DFT results

Compound; Symmetry; Functional; Result
strontium nickel platinum antimonide (SrNi4PtSb3); #38; r2SCAN; "density 8.81 g/cm³; energy above competing phases 61 meV/atom; cohesive energy 4.16 eV/atom; states at Fermi level 0.47 per eV per atom"
copper technetium oxide (Cu2TcO3); #12; r2SCAN+rVV10; net moment 0.00 μB/atom
Sr2Ni2GeP; #62; r2SCAN+rVV10; volume 20.8 Å³/atom
IrSeBr; #62; r2SCAN+rVV10; "density 9.22 g/cm³; energy above competing phases 123 meV/atom; cohesive energy 4.18 eV/atom"